DFT results

r2SCAN+rVV10 predicts that rearranged F-containing amorphous SiO2 after adsorption of 4.1 HF/nm² (1.45 nm² cell) (remark: a rebuilt layer, which a real surface needn't reach; one patch of a glass that a learned potential made) has an average Bader atomic charge before the modification, for lifted surface Si bonded to 1 of the added F of 3.37 e, a final mean Bader charge on lifted surface Si with 1 bonds to added F of 3.37 e, a mean intact Si–O back-bond length prior to modification for a raised surface Si atom that binds 1 added F of 1.605 angstrom and an average length of the intact Si–O back bonds after surface modification (lifted surface Si bonded to 1 added F) of 1.613 angstrom.

r2SCAN ΔSCF on r2SCAN+rVV10 geometries gives a C atom (bonded to 3 H and C; one of 4 alike) of intact adsorbed Zr(NEtMe)4 on clean Ir(111) (coverage 0.63 per nm²) (remark: its lab check passed, but had no case like this; a charge-transfer final state, so the main line may lie higher) a BE(C 1s) relative to the Fermi edge with single-line experimental calibration of 284.58 eV.

PBE0-D3(BJ)//ωB97X-D3(BJ) gives the gas-phase ion-pair formation e⁻ + MoO2(NH2)(iPr-amd) → MoO2(iPr-amd)⁺ + NH2⁻ + e⁻ (iPr-amd: N,N'-diisopropylacetamidinato) (remark: not checked against measurements) a 0 K thermochemical threshold energy of 9.20 eV.

r²SCAN predicts that a Zn atom (bonded to 4 O at 1.95 to 2.05 Å) in amorphous oxide of Ga and Zn in the atomic ratio 1:5 (defect-free, quenched sample 6) (remark: such values missed their lab check; a learned potential made the glass) has a ⁶⁷Zn quadrupole coupling constant (C_Q) of -18.4 MHz and a quadrupolar asymmetry parameter ηQ of 0.46.